DFT (r2SCAN) predicts that Bi$_{2}$O$_{2}$(SO$_{3}$) (P1, No. 1) (remark: signs depend on the cell's orientation) has a piezoelectric constant e$_{21}$ of 1.19 C/m2, a piezoelectric constant e$_{22}$ of 3.18 C/m2, a piezoelectric constant e$_{23}$ of 0.78 C/m2, a piezoelectric constant e$_{24}$ of 0.00 C/m2, a piezoelectric constant e$_{25}$ of -0.29 C/m2 and a piezoelectric constant e$_{26}$ of -0.33 C/m2.
r2SCAN+SOC predicts that electrons in SrTiO3 (R-3c) has a thermopower S with 1e+18 carriers/cm³ at 300 K of -610 μV K⁻¹, a thermopower S with 1e+19 carriers/cm³ at 300 K of -413 μV K⁻¹, a thermopower S with 1e+20 carriers/cm³ at 300 K of -226 μV K⁻¹ and a thermopower S with 1e+21 carriers/cm³ at 300 K of -83 μV K⁻¹.
r2SCAN+SOC gives electrons in Ba2SmSbO6 (Fm-3m) a peak τ-scaled power factor σS²/τ at 300 K under the constraint abs(S) ≥ 100 μV K⁻¹ of 4.9 ×10¹⁰ W/(m K² s) and a peak τ-scaled power factor σS²/τ at 600 K under the constraint abs(S) ≥ 100 μV K⁻¹ of 32 ×10¹⁰ W/(m K² s).
HSE06+SOC predicts that holes in SrAs$_{2}$O$_{6}$ (P6$_{3}$/mcm, No. 193) has a thermopower S with 1e+18 carriers/cm³ at 300 K of 786 μV K⁻¹, a thermopower S with 1e+19 carriers/cm³ at 300 K of 588 μV K⁻¹, a thermopower S with 1e+20 carriers/cm³ at 300 K of 392 μV K⁻¹ and a thermopower S with 1e+21 carriers/cm³ at 300 K of 206 μV K⁻¹.
DFT (r2SCAN) gives Zr3AlC2 MAX phase (P63/mmc) (at 600 K) a median phonon MFP for thermal transport of 21 nm, a median group velocity of heat-carrying phonons of 3.8 km s⁻¹ and a thermal-conductivity-weighted median phonon lifetime of 5.7 ps.
DFT (r2SCAN) gives La$_{3}$YV$_{4}$O$_{16}$ (C222, No. 21) a largest thickness-shear coupling k² of 0.0 %, a maximum effective transverse piezoelectric coefficient e$_{31}$,f of 0.06 C/m2 and an energy harvesting figure of merit in the optimum orientation of 0.04 GPa.
r2SCAN+SOC gives holes in AgAsSeO$_{6}$ (P312, No. 149) (remark: The undoped crystal's own electrons and holes change the coefficient by 10 μV/K or more up to 10¹⁸ per cm³ at 600 K and up to 10¹⁹ at 900 K, and the second set's often at heavier doping and lower temperature too. Those values, of which some even have their sign reversed, hang on the gap, and on giving electrons and holes the same relaxation time. r2SCAN usually makes a gap too narrow. HSE06 gives these bands a gap of 1.97 eV) a thermopower S with 1e+18 carriers/cm³ at 900 K of -184 μV K⁻¹, a thermopower S with 1e+19 carriers/cm³ at 900 K of 327 μV K⁻¹, a thermopower S with 1e+20 carriers/cm³ at 900 K of 447 μV K⁻¹ and a thermopower S with 1e+21 carriers/cm³ at 900 K of 254 μV K⁻¹.
HSE06+SOC gives Rh$_{2}$MoO$_{6}$ (P4$_{2}$/mnm, No. 136) an undoped conductivity σ divided by scattering time τ at 600 K of 0.024 ×10¹⁸ per Ω m s and an undoped conductivity σ divided by scattering time τ at 900 K of 0.31 ×10¹⁸ per Ω m s.